| formula | space group | system | functional | remark | γ_surf [J/m^2] |
|---|---|---|---|---|---|
| Ba2LuWO6 | Fm-3m | (110) surface, 11.7 Å film | PBEsol | - | 1.28 |
| Hf₃Rh₂PdGaAl₂ | Amm2 | (010)-oriented surface, 18.6 Å slab | PET-MAD-S 1.6 (machine-learned potential) | - | 2.28 |
| Zr₃VIn₂C₂ | P3m1 | (11-20)-oriented surface, 4.9 Å slab | PBEsol | - | 2.07 |
| YPdBi2 | P4/nmm | (101) surface, 8.2 Å film | vdW-DF3-opt2 | doubtful: it includes the strain energy of another functional's geometry | 0.88 |
| hcp Ca | P63/mmc | (0001) surface, 9.6 Å film | PET-OMAD-S (machine-learned potential) | - | 0.41 |
| TiNi4Al5 | P4/mmm | (110) surface, 8.0 Å film | PBEsol | - | 1.83 |
| scheelite-type LuVO4 | I41/a | (101) surface, 9.0 Å film | r2SCAN+D3(BJ)-ATM | doubtful: it includes the strain energy of another functional's geometry | 1.26 |
| IrSn₄ | Ccce | (010)-oriented surface, 11.5 Å slab | r2SCAN | - | 0.67 |
| Ba₂GeO₂Te₂ | P2₁/m | (010)-oriented surface, 12.8 Å slab | r2SCAN | doubtful: it includes the strain energy of another functional's geometry | 0.24 |
| YbPtGe | Pnma | (001)-oriented surface, 14.9 Å slab | SevenNet-0 (machine-learned potential) | - | 1.05 |
| layered perovskite Sr₂RuO₄ | - | (001)-oriented surface, 19.0 Å slab | SevenNet-0 (machine-learned potential) | - | 0.60 |
| WPd12 | Im-3 | (001) surface, 11.0 Å film | PET-MAD-S 1.6 (machine-learned potential) | - | 1.94 |